With PET-OMAD-S (machine-learned potential), we obtain for CaMgInZn3 (I4/mmm) a V/N of 19.8 Å³ per atom.
With r2SCAN+SOC, we obtain for RePt2 (Cmcm) a V/N of 14.9 Å³ per atom.
Calculations on Mg2CdZnO4 (P-4m2) (+3% biaxial strain in the (001) plane) with DFT-r2SCAN yield a V/N of 13.0 Å³ per atom.
Calculations on TiIrCoGe (I-4m2, #119) with DFT-PBEsol yield a V/N of 13.1 Å³ per atom.
Calculations on WAl3 (Pmm2) with MACE-MPA-0 (machine-learned potential) yield a V/N of 15.3 Å³ per atom.
With DFT-PBEsol, we obtain for CsTlCu2Br4 (I222, #23) a V/N of 33.2 Å³ per atom.
With DFT-HSE06, we obtain for InAsS (P2_1/m, #11) (+1.6% [100] uniaxial strain) a V/N of 23.2 Å³ per atom.
With TM, we obtain for Heusler MgNi2In a V/N of 14.1 Å³ per atom.